DFT results

According to r2SCAN+rVV10, C8H11Cl3CuN4O3 (P-1) has a dNN(H–Cl) of 2.12 Å.
At the r2SCAN+U level, Li2CaUF8 (I-4) shows a dNN(Li–F) of 1.89 Å, a dNN(U–F) of 2.26 Å and a dNN(Ca–F) of 2.33 Å.
At the DFT (r2SCAN) level, LaFe2Al9 (I41/amd) shows a dNN(Fe–Al) of 2.53 Å, a NN Al–Al separation of 2.62 Å and a dNN(La–Al) of 3.33 Å.
According to DFT (r2SCAN), Cr2RhIr (Pmm2) has a dNN(Cr–Ir) of 2.62 Å and a dNN(Cr–Rh) of 2.62 Å.
At the DFT (r2SCAN) level, Th(TeO3)2 (P21/c) shows a dNN(Te–O) of 1.86 Å and a dNN(Th–O) of 2.32 Å.
At the DFT (r2SCAN) level, AgCo5Se8 (Cm) shows a dNN(Co–Se) of 2.32 Å and a dNN(Ag–Se) of 2.64 Å.
According to r2SCAN+rVV10, C7H12Cl3NO4 (P-1) has a dNN(H–O) of 1.01 Å, a dNN(H–N) of 1.03 Å, a dNN(C–H) of 1.09 Å, a dNN(C–O) of 1.22 Å, a NN C–C separation of 1.52 Å and a dNN(C–Cl) of 1.77 Å.
At the DFT (r2SCAN) level, CaNiGa3 (I4mm) shows a dNN(Ni–Ga) of 2.33 Å and a dNN(Ca–Ga) of 3.11 Å.